Computed values

Br1 Ca1 Cs2 I3 (Immm, orthorhombic) was studied in r²SCAN+rVV10 shifted to the HSE06 gap, where its photon energy at which the direct absorption coefficient reaches 1 μm⁻¹ equals 5.30 eV, its calculated absorption onset energy minus bandgap equals 0.22 eV, its photon energy at which the direct absorption coefficient reaches 10 μm⁻¹ equals 5.54 eV, its 589 nm absorption coefficient due to k-conserving transitions equals 0.00 per μm and its photovoltaic efficiency limit of a 0.5 μm film from direct optical transitions equals 0.0 %.
Within r²SCAN shifted to the HSE06 gap, Al4 O15 Sc2 Sr6 (C2, monoclinic) is found to have a photon energy at which the direct absorption coefficient reaches 1 μm⁻¹ of 6.07 eV, a calculated absorption onset energy minus bandgap of 0.29 eV, a photon energy at which the direct absorption coefficient reaches 10 μm⁻¹ of 6.52 eV, a 589 nm absorption coefficient due to k-conserving transitions of 0.00 per μm and a photovoltaic efficiency limit of a 0.5 μm film from direct optical transitions of 0.0 %.
ordered Cs0.5Na0.5GaCl4 (R-3, rhombohedral) was studied in r²SCAN+rVV10 shifted to the HSE06 gap, where its photon energy at which the direct absorption coefficient reaches 1 μm⁻¹ equals 6.16 eV, its calculated absorption onset energy minus bandgap equals 0.03 eV, its photon energy at which the direct absorption coefficient reaches 10 μm⁻¹ equals 6.56 eV, its 589 nm absorption coefficient due to k-conserving transitions equals 0.00 per μm and its photovoltaic efficiency limit of a 0.5 μm film from direct optical transitions equals 0.0 %.
Within r²SCAN+rVV10 shifted to the HSE06 gap, C10H9N3O2 (P21) is found to have a photon energy at which the direct absorption coefficient reaches 1 μm⁻¹ of 4.68 eV, a calculated absorption onset energy minus bandgap of 0.00 eV, a photon energy at which the direct absorption coefficient reaches 10 μm⁻¹ of 4.76 eV, a 589 nm absorption coefficient due to k-conserving transitions of 0.00 per μm and a photovoltaic efficiency limit of a 0.5 μm film from direct optical transitions of 0.0 %.
C3H9AlCl2OSi (P2_1/c, monoclinic) was studied in r²SCAN+rVV10 shifted to the HSE06 gap, where its photon energy at which the direct absorption coefficient reaches 1 μm⁻¹ equals 7.21 eV, its calculated absorption onset energy minus bandgap equals 0.28 eV, its photon energy at which the direct absorption coefficient reaches 10 μm⁻¹ equals 8.19 eV, its 589 nm absorption coefficient due to k-conserving transitions equals 0.00 per μm and its photovoltaic efficiency limit of a 0.5 μm film from direct optical transitions equals 0.0 %.
Within r²SCAN shifted to the HSE06 gap, Eu1 O4 P1 Rb1 (Pnma, orthorhombic) is found to have a photon energy at which the direct absorption coefficient reaches 1 μm⁻¹ of 4.32 eV, a calculated absorption onset energy minus bandgap of 0.74 eV, a photon energy at which the direct absorption coefficient reaches 10 μm⁻¹ of 4.75 eV, a 589 nm absorption coefficient due to k-conserving transitions of 0.00 per μm and a photovoltaic efficiency limit of a 0.5 μm film from direct optical transitions of 0.2 %.
Within r²SCAN shifted to the HSE06 gap, Ba2 Cu1 Mo1 O6 (C2/m, monoclinic) is found to have a photon energy at which the direct absorption coefficient reaches 1 μm⁻¹ of 3.34 eV, a calculated absorption onset energy minus bandgap of 0.07 eV, a photon energy at which the direct absorption coefficient reaches 10 μm⁻¹ of 3.85 eV, a 589 nm absorption coefficient due to k-conserving transitions of 0.00 per μm and a photovoltaic efficiency limit of a 0.5 μm film from direct optical transitions of 1.3 %.
C22H36F8I2N2O2 (P-1, triclinic) was studied in r²SCAN+rVV10 shifted to the HSE06 gap, where its photon energy at which the direct absorption coefficient reaches 1 μm⁻¹ equals 3.08 eV, its calculated absorption onset energy minus bandgap equals 0.03 eV, its photon energy at which the direct absorption coefficient reaches 10 μm⁻¹ equals 3.88 eV, its 589 nm absorption coefficient due to k-conserving transitions equals 0.00 per μm and its photovoltaic efficiency limit of a 0.5 μm film from direct optical transitions equals 0.7 %.
Within r²SCAN+rVV10 shifted to the HSE06 gap, Br6 In1 Tl2 Y1 (R3, rhombohedral) is found to have a photon energy at which the direct absorption coefficient reaches 1 μm⁻¹ of 3.55 eV, a calculated absorption onset energy minus bandgap of 0.18 eV, a photon energy at which the direct absorption coefficient reaches 10 μm⁻¹ of 3.77 eV, a 589 nm absorption coefficient due to k-conserving transitions of 0.00 per μm and a photovoltaic efficiency limit of a 0.5 μm film from direct optical transitions of 1.2 %.
Within r²SCAN shifted to the HSE06 gap, Lu3AuO6 (P-1) is found to have a photon energy at which the direct absorption coefficient reaches 1 μm⁻¹ of 3.65 eV, a calculated absorption onset energy minus bandgap of 0.12 eV, a photon energy at which the direct absorption coefficient reaches 10 μm⁻¹ of 4.09 eV, a 589 nm absorption coefficient due to k-conserving transitions of 0.00 per μm and a photovoltaic efficiency limit of a 0.5 μm film from direct optical transitions of 0.7 %.
C8H4N2 (P2_1/c, monoclinic) was studied in r²SCAN+rVV10 shifted to the HSE06 gap, where its photon energy at which the direct absorption coefficient reaches 1 μm⁻¹ equals 4.11 eV, its calculated absorption onset energy minus bandgap equals 0.00 eV, its photon energy at which the direct absorption coefficient reaches 10 μm⁻¹ equals 4.27 eV, its 589 nm absorption coefficient due to k-conserving transitions equals 0.00 per μm and its photovoltaic efficiency limit of a 0.5 μm film from direct optical transitions equals 0.0 %.
Within r²SCAN+rVV10 shifted to the HSE06 gap, C20H11F2NO2 (P-1, triclinic) is found to have a photon energy at which the direct absorption coefficient reaches 1 μm⁻¹ of 2.81 eV, a calculated absorption onset energy minus bandgap of 0.03 eV, a photon energy at which the direct absorption coefficient reaches 10 μm⁻¹ of 2.89 eV, a 589 nm absorption coefficient due to k-conserving transitions of 0.00 per μm and a photovoltaic efficiency limit of a 0.5 μm film from direct optical transitions of 5.4 %.